First-principles data

formula, space group, case, theory, ionization potential (IP) [eV]
tetragonal CsCuF₃(101), P4/mbm, 8.4 Å thick film, r2SCAN+D3(BJ), 6.04